MnTl3Se4 (I-43m, cubic); r2SCAN+rVV10; formation enthalpy -0.41 eV/atom
Ba2TcO4 (I4/mmm); r2SCAN shifted to the HSE06 gap; ordinary refractive index at 589 nm 2.47; real part of the refractive index for E ∥ c at 589 nm 2.24
BiSnAu2 (R-3m, rhombohedral); DFT (r2SCAN); atomic volume 24.2 Å³/atom
ZnZr2Mg2 (I4/mmm, tetragonal); DFT (r2SCAN); log-log slope of magnetic moment versus volume 8.31; bulk modulus (K) 68.3 GPa
ordered MnFe2Ge0.5Si0.5 (P-4m2, tetragonal); DFT (r2SCAN); Ge 4p electron count per atom (filled states) 3.3; occupied Ge 4p band center relative to the Fermi level -4.56 eV; Si 3p electron count per atom (filled states) 3.2; occupied Si 3p band center relative to the Fermi level -4.65 eV
ZrHfSb (I4/mmm, tetragonal); DFT (r2SCAN); average Hf Bader charge 1.12 e; average Zr Bader charge 0.71 e; average Sb Bader charge -1.84 e
Pt3Hf2Mg (Imma, orthorhombic); DFT (r2SCAN); plasma frequency ω_p 4.52 eV; square root of the mean-square Fermi velocity 5.06 ×10⁵ m/s; λ × ρ_0 13.3 ×10⁻¹⁶ Ω m²; plasma frequency along the direction where it is lowest 3.77 eV; highest plasma frequency ω_p in any direction 5.10 eV; electrical resistivity times electron mean free path (ρ·λ) for transport along the best axis 10.2 ×10⁻¹⁶ Ω m²
Pd5LaGe2 (Immm, orthorhombic); DFT (r2SCAN); density of states at the Fermi energy 0.39 per eV per atom
Ag2Pd (C2/m, monoclinic); DFT (r2SCAN); plasma frequency ω_p 6.69 eV; square root of the mean-square Fermi velocity 9.98 ×10⁵ m/s; λ × ρ_0 11.1 ×10⁻¹⁶ Ω m²; plasma frequency along the direction where it is lowest 6.44 eV; highest plasma frequency ω_p in any direction 6.97 eV; electrical resistivity times electron mean free path (ρ·λ) for transport along the best axis 9.52 ×10⁻¹⁶ Ω m²
Sn2CuLa3 (Pnma, orthorhombic); DFT (r2SCAN); Cu local moment 0.05 μ_B
K2Co(H2P2O7)2·2H2O (P-1, triclinic); r2SCAN+U; P 3p electron count per atom (filled states) 1.1; occupied P 3p band centre relative to the VBM -6.27 eV; O 2p electron count per atom (filled states) 5.0; occupied O 2p band centre relative to the VBM -3.95 eV
RhFe5Ti6 (Cmmm, orthorhombic); DFT (r2SCAN); closest Ti–Fe contact distance 2.55 Å; closest Ti–Rh contact distance 2.62 Å
V6FeSb3O24 (R3, rhombohedral); r2SCAN+U; V_zz(Fe) -0.46 ×10²¹ V/m²; EFG asymmetry (Fe) 0.00
UAuCsS3 (Cmcm, orthorhombic); r2SCAN+rVV10; electron DOS effective mass 3.5 mₑ; N_C (300 K) 1.6e+20 cm^-3; energy distance to the next-lowest conduction band with the same spin orientation 0.00 eV; E_CBM(opposite spin) − E_CBM 0.89 eV; effective mass of holes 5.7 mₑ; valence band DOS mass 3.9 mₑ
Y3DyN4 (Pm-3m, cubic); r2SCAN shifted to the HSE06 gap (remark: 4f levels left out); refractive index in the long-wavelength limit 2.94; high-frequency dielectric constant 8.65; refractive index at a wavelength of 589 nm 2.99; optical absorption edge at 1 μm⁻¹ (direct transitions only) 1.39 eV; computed onset energy in excess of the band gap E_g 0.36 eV; optical absorption edge at 10 μm⁻¹ (direct transitions only) 1.55 eV
Zn4Pt2Mg3 (P-3m1, trigonal); DFT (r2SCAN); optical dielectric constant (real part, 633 nm) -9.3; ε_2 at 633 nm 4.8